tetragonal InZn2CuSe4 (I-42m, #121) by r²SCAN+rVV10 → atomic volume 23 Å^3/atom
monoclinic Ti2AlTlO6 (C2/m, #12) by r²SCAN+rVV10 → theoretical band gap Eg 3.3 eV
tetragonal TaSiAs (P4/nmm, #129) by r²SCAN → ΔEf -0.5 eV per atom
hexagonal ZrO2 (P6_3/mmc, #194) by GGA-PBE → theoretical band gap Eg 4.3 eV; vs experiment: ZrO2 (phase not stated): band gap 5.8 eV (gate oxide)
CsLiMn2P2 (P4/nmm) by r²SCAN+rVV10 → theoretical minimum direct energy gap 0.83 eV
cubic Co3O4 by r²SCAN+rVV10 → theoretical band gap Eg 1.3 eV
rhombohedral Sn4BaAsTe4 (R-3m, #166) by r²SCAN → atomic volume 32 Å^3/atom
rhombohedral AgNa3C4 (R-3m, #166) by r²SCAN → ΔEf 0.3 eV per atom